Computed values

| Compound | Symmetry | System | Theory | Remark | Result |
|---|---|---|---|---|---|
| Ag2Al2S3Te | C2 | - | GW (G₀W₀@HSE06) | - | computed E_g 3.0 eV |
| MnNi6Zn | P-6m2 | neutral V_Ni center (site 2 of 2), supercell of 24 atoms | r2SCAN | - | mean density of states in a window of roughly ±0.4 eV centred on E_F 0.773 states/eV per atom; spin polarization around the Fermi energy -48.89 %; net spin magnetisation per cell 20.63 Bohr magnetons; maximum site-projected spin moment 3.732 Bohr magnetons |
| BaScAuSe3 | P21/m | - | PET-MAD-S 1.6 (machine-learned potential) | - | compression modulus 48 GPa |
| NbVO5 | Pnma | Mn substituting for V, 1 in 4 | PBEsol+SOC | - | net spin magnetisation per cell 2.001 Bohr magnetons; maximum site-projected spin moment 1.404 Bohr magnetons; highest atom-resolved orbital moment m_L in absolute value 0.044 Bohr magnetons |
| SrCo2N2 | I4/mcm | (100) slab, 12.0 Å slab | EV93 | - | computed E_g 0.0 eV |
| Sn5CdTe5Se | Cm | - | PET-MAD-S 1.6 (machine-learned potential) | - | compression modulus 28 GPa |
| CaRu2Ga3 | Cmcm | Au substituting for Ru, 1 in 8 | HSE12s | - | mean density of states in a window of roughly ±0.4 eV centred on E_F 0.400 states/eV per atom |
| Ti2TaC2N | P-3m1 | neutral V_Ta center, 24-site supercell, all Δμ = 0 relative to the elemental phases | SevenNet-0 (machine-learned potential) | - | E_form 4.2 eV |
| V3RuTe6 | R-3 | - | PBEsol | not the ground state | single-crystal elastic constant C44 42.64 GPa; highest Gamma-point phonon wavenumber of the calculated cell 222.2 cm^-1; maximum site-projected spin moment 1.750 Bohr magnetons |
| Pb3CdSnTe5 | Cm | In_Pb center (site 2 of 3), substituted fraction x = 1/9 | PBEsol | - | a-axis lattice constant 7.729 Å; b 4.456 Å; unit-cell parameter c 18.38 Å; average distance from the dopant site to its 6 nearest neighbors 3.122 Å; change in average atomic volume -0.871 % |
| Ti5NiSb3 | P63/mcm | Zr_Ti center (8-fold site), substituted fraction x = 1/20 | PBEsol | - | mean density of states in a window of roughly ±0.4 eV centred on E_F 0.793 states/eV per atom |
| AgGa2AsSe2 | I-4m2 | (100) surface, 8.0 Å film | HSE12 | - | computed E_g 0.7 eV |